Calculated properties

formula	symmetry	theory	remark	result	experimental value
Hg3BeTe4	I-42m	r2SCAN+rVV10	-	max. phonon frequency 430 cm^-1; highest zone-center longitudinal optical phonon frequency 428 cm^-1; average phonon wavenumber 129 cm^-1; Debye temperature from the mean lattice vibrational frequency 247 K; largest phonon band gap 252 cm^-1; E$_{ZPE}$ 23.9 meV per atom	-
CrAuSrTe$_{3}$	P2$_{1}$/m	r2SCAN+rVV10	may be too low, without LO-TO splitting	max. phonon frequency 218 cm^-1	-
monoclinic GeAs	C2/m	r2SCAN+rVV10	-	max. phonon frequency 310 cm^-1; average phonon wavenumber 179 cm^-1; Debye temperature from the mean lattice vibrational frequency 343 K; largest phonon band gap 13 cm^-1; E$_{ZPE}$ 33.3 meV per atom; mass-specific isochoric heat capacity at 298 K 0.314 J/(g K)	-
SnNiF$_{6}$	R$\bar{3}$	r2SCAN+U	-	max. phonon frequency 645 cm^-1; highest zone-center longitudinal optical phonon frequency 643 cm^-1; average phonon wavenumber 294 cm^-1; Debye temperature from the mean lattice vibrational frequency 563 K; largest phonon band gap 97 cm^-1; E$_{ZPE}$ 54.6 meV per atom	-
ZrLa$_{2}$CaO$_{6}$	R3	r2SCAN	-	max. phonon frequency 658 cm^-1; highest zone-center longitudinal optical phonon frequency 654 cm^-1; average phonon wavenumber 295 cm^-1; Debye temperature from the mean lattice vibrational frequency 566 K; largest phonon band gap 38 cm^-1; E$_{ZPE}$ 54.8 meV per atom	-
PdSb$_{2}$F$_{12}$	P$\bar{1}$	r2SCAN+rVV10	-	max. phonon frequency 718 cm^-1; highest zone-center longitudinal optical phonon frequency 718 cm^-1; average phonon wavenumber 306 cm^-1; Debye temperature from the mean lattice vibrational frequency 586 K; largest phonon band gap 50 cm^-1; E$_{ZPE}$ 56.8 meV per atom	-
AcNaS$_{2}$	I4$_{1}$/amd	r2SCAN+rVV10	-	max. phonon frequency 321 cm^-1; highest zone-center longitudinal optical phonon frequency 321 cm^-1; average phonon wavenumber 150 cm^-1; Debye temperature from the mean lattice vibrational frequency 289 K; largest phonon band gap 0 cm^-1; E$_{ZPE}$ 28.0 meV per atom	-
La$_{3}$SiN$_{4}$F	Pnma	r2SCAN	-	max. phonon frequency 899 cm^-1; highest zone-center longitudinal optical phonon frequency 899 cm^-1; average phonon wavenumber 329 cm^-1; Debye temperature from the mean lattice vibrational frequency 630 K; largest phonon band gap 172 cm^-1; E$_{ZPE}$ 61.1 meV per atom	-
Ca$_{3}$TeO$_{6}$	R$\bar{3}$	r2SCAN	-	max. phonon frequency 748 cm^-1; highest zone-center longitudinal optical phonon frequency 748 cm^-1; average phonon wavenumber 347 cm^-1; Debye temperature from the mean lattice vibrational frequency 665 K; largest phonon band gap 82 cm^-1; E$_{ZPE}$ 64.5 meV per atom	-
MnGeN2	Pna21	r2SCAN	-	max. phonon frequency 793 cm^-1; highest zone-center longitudinal optical phonon frequency 793 cm^-1; average phonon wavenumber 400 cm^-1; Debye temperature from the mean lattice vibrational frequency 768 K; largest phonon band gap 96 cm^-1; E$_{ZPE}$ 74.5 meV per atom	-
EuCuAs	P63/mmc	r2SCAN	-	max. phonon frequency 235 cm^-1; average phonon wavenumber 128 cm^-1; Debye temperature from the mean lattice vibrational frequency 245 K; largest phonon band gap 22 cm^-1; E$_{ZPE}$ 23.8 meV per atom; mass-specific isochoric heat capacity at 298 K 0.248 J/(g K)	-
KNb3O8	Cmcm	r2SCAN	-	max. phonon frequency 1000 cm^-1; highest zone-center longitudinal optical phonon frequency 1000 cm^-1; average phonon wavenumber 360 cm^-1; Debye temperature from the mean lattice vibrational frequency 691 K; largest phonon band gap 42 cm^-1; E$_{ZPE}$ 67.0 meV per atom	-
Ti$_{4}$ZrPb$_{5}$O$_{15}$	Cmm2	r2SCAN	-	max. phonon frequency 866 cm^-1; highest zone-center longitudinal optical phonon frequency 835 cm^-1; average phonon wavenumber 303 cm^-1; Debye temperature from the mean lattice vibrational frequency 581 K; largest phonon band gap 20 cm^-1; E$_{ZPE}$ 56.3 meV per atom	-
ZrS$_{2}$	P2$_{1}$/m	r2SCAN	-	max. phonon frequency 373 cm^-1; highest zone-center longitudinal optical phonon frequency 372 cm^-1; average phonon wavenumber 226 cm^-1; Debye temperature from the mean lattice vibrational frequency 433 K; largest phonon band gap 20 cm^-1; E$_{ZPE}$ 42.0 meV per atom	-
SnSc$_{3}$S$_{6}$	R$\bar{3}$	r2SCAN	-	max. phonon frequency 388 cm^-1; highest zone-center longitudinal optical phonon frequency 388 cm^-1; average phonon wavenumber 210 cm^-1; Debye temperature from the mean lattice vibrational frequency 404 K; largest phonon band gap 0 cm^-1; E$_{ZPE}$ 39.1 meV per atom	-
TlHCO$_{2}$	Pnna	r2SCAN	-	max. phonon frequency 2932 cm^-1; highest zone-center longitudinal optical phonon frequency 2932 cm^-1; average phonon wavenumber 671 cm^-1; Debye temperature from the mean lattice vibrational frequency 1287 K; largest phonon band gap 1299 cm^-1; E$_{ZPE}$ 124.7 meV per atom	-
In$_{2}$Ag$_{2}$SiS$_{6}$	Cc	r2SCAN	-	max. phonon frequency 566 cm^-1; highest zone-center longitudinal optical phonon frequency 562 cm^-1; average phonon wavenumber 205 cm^-1; Debye temperature from the mean lattice vibrational frequency 394 K; largest phonon band gap 95 cm^-1; E$_{ZPE}$ 38.2 meV per atom	-
Na$_{2}$GeO$_{3}$	Cmc2$_{1}$	r2SCAN	-	max. phonon frequency 868 cm^-1; highest zone-center longitudinal optical phonon frequency 868 cm^-1; average phonon wavenumber 338 cm^-1; Debye temperature from the mean lattice vibrational frequency 648 K; largest phonon band gap 135 cm^-1; E$_{ZPE}$ 62.8 meV per atom	-
SmTlS$_{2}$	R$\bar{3}$m	r2SCAN+rVV10	-	max. phonon frequency 284 cm^-1; highest zone-center longitudinal optical phonon frequency 284 cm^-1; average phonon wavenumber 142 cm^-1; Debye temperature from the mean lattice vibrational frequency 273 K; largest phonon band gap 29 cm^-1; E$_{ZPE}$ 26.4 meV per atom	-
IrCu$_{2}$O$_{5}$	C2/c	r2SCAN	may be too low, without LO-TO splitting	max. phonon frequency 703 cm^-1	-
Tb$_{2}$CuS$_{2}$O$_{14}$Te$_{2}$	P$\bar{1}$	r2SCAN	-	max. phonon frequency 1247 cm^-1; highest zone-center longitudinal optical phonon frequency 1247 cm^-1; average phonon wavenumber 424 cm^-1; Debye temperature from the mean lattice vibrational frequency 813 K; largest phonon band gap 215 cm^-1; E$_{ZPE}$ 78.8 meV per atom	-
α-BiBr	C2/m	r2SCAN+rVV10	-	max. phonon frequency 161 cm^-1; highest zone-center longitudinal optical phonon frequency 157 cm^-1; average phonon wavenumber 85 cm^-1; Debye temperature from the mean lattice vibrational frequency 163 K; largest phonon band gap 0 cm^-1; E$_{ZPE}$ 15.8 meV per atom	-
SrTc2O8	R-3	r2SCAN	-	max. phonon frequency 988 cm^-1; highest zone-center longitudinal optical phonon frequency 988 cm^-1; average phonon wavenumber 381 cm^-1; Debye temperature from the mean lattice vibrational frequency 731 K; largest phonon band gap 505 cm^-1; E$_{ZPE}$ 70.8 meV per atom	-
SnCaBa	P6$_{3}$mc	r2SCAN	has imaginary modes; may be too low, without LO-TO splitting	max. phonon frequency 187 cm^-1	-
Y3MnInS7	P63	r2SCAN	-	max. phonon frequency 387 cm^-1; highest zone-center longitudinal optical phonon frequency 387 cm^-1; average phonon wavenumber 191 cm^-1; Debye temperature from the mean lattice vibrational frequency 367 K; largest phonon band gap 34 cm^-1; E$_{ZPE}$ 35.5 meV per atom	-
TaLiO$_{3}$	P$\bar{1}$	r2SCAN	-	max. phonon frequency 808 cm^-1; highest zone-center longitudinal optical phonon frequency 808 cm^-1; average phonon wavenumber 384 cm^-1; Debye temperature from the mean lattice vibrational frequency 736 K; largest phonon band gap 0 cm^-1; E$_{ZPE}$ 71.3 meV per atom	TaLiO3 (R3c): Debye temperature 452 K (diffraction, tantalum-rich crystal, X-ray Debye-Waller factor)
KErS$_{2}$O$_{8}$	P2$_{1}$/c	r2SCAN	-	max. phonon frequency 1268 cm^-1; highest zone-center longitudinal optical phonon frequency 1268 cm^-1; average phonon wavenumber 480 cm^-1; Debye temperature from the mean lattice vibrational frequency 921 K; largest phonon band gap 323 cm^-1; E$_{ZPE}$ 89.3 meV per atom	-
TaScO$_{4}$	P2$_{1}$/c	r2SCAN	-	max. phonon frequency 865 cm^-1; average phonon wavenumber 371 cm^-1; Debye temperature from the mean lattice vibrational frequency 712 K; largest phonon band gap 22 cm^-1; E$_{ZPE}$ 69.0 meV per atom; mass-specific isochoric heat capacity at 298 K 0.389 J/(g K)	-
CuP3O9	Cc	r2SCAN	has imaginary modes; may be too low, without LO-TO splitting	max. phonon frequency 1288 cm^-1	-
W$_{2}$CaO$_{6}$	C2/m	r2SCAN+U	-	max. phonon frequency 786 cm^-1; highest zone-center longitudinal optical phonon frequency 776 cm^-1; average phonon wavenumber 368 cm^-1; Debye temperature from the mean lattice vibrational frequency 706 K; largest phonon band gap 18 cm^-1; E$_{ZPE}$ 68.4 meV per atom	-
Pb$_{2}$Li$_{6}$O$_{7}$	P$\bar{1}$	r2SCAN	-	max. phonon frequency 705 cm^-1; highest zone-center longitudinal optical phonon frequency 704 cm^-1; average phonon wavenumber 344 cm^-1; Debye temperature from the mean lattice vibrational frequency 661 K; largest phonon band gap 0 cm^-1; E$_{ZPE}$ 64.1 meV per atom	-
CuAl5Te8	C2	r2SCAN+rVV10	-	max. phonon frequency 363 cm^-1; highest zone-center longitudinal optical phonon frequency 361 cm^-1; average phonon wavenumber 168 cm^-1; Debye temperature from the mean lattice vibrational frequency 322 K; largest phonon band gap 76 cm^-1; E$_{ZPE}$ 31.2 meV per atom	-